First-principles data

| Formula | Symmetry | System | Functional | Result |
|---|---|---|---|---|
| Ca₂V₃O₈ | #12 | (001) in-plane biaxial strain of +1.5% | HISS | maximum atom-resolved spin moment 0.852 μB |
| NaMnAsO₄ | #82 | ↑↑↓ spin order | HSE06 | maximum atom-resolved spin moment 4.502 μB; ΔE vs. the calculation with initially parallel spins -1.835 meV per Mn atom |
| ZnMn₂SnO₆ | #146 | alternating spin-up and spin-down (0001) planes | mTASK | maximum atom-resolved spin moment 4.606 μB |
| Rh₅Co | #10 | ↑↑↓ spin order | LDA | maximum atom-resolved spin moment 1.598 μB; E − E(parallel-spin start) 4.334 meV per Co atom |
| CdLa₂MnO₆ | #146 | R3 atomic arrangement with 57% mixed pairs | r2SCAN+rVV10 | maximum atom-resolved spin moment 2.648 μB |
| TiMoTaO₆ | #163 | ε_[112̄0] = +1.5%, uniaxial | HSE06 | maximum atom-resolved spin moment 2.512 μB |
| Ag₂MnCl₄ | #82 | - | PBEsol+SOC | maximum atom-resolved spin moment 4.358 μB; largest absolute orbital contribution to an atom's magnetic moment 0.003 μB |
| BaFeSbO₆ | #149 | alternating spin-up and spin-down (0001) planes | PBEsol | maximum atom-resolved spin moment 2.260 μB; relative energy vs. the run started from ferromagnetic order -2.98 meV per Fe atom |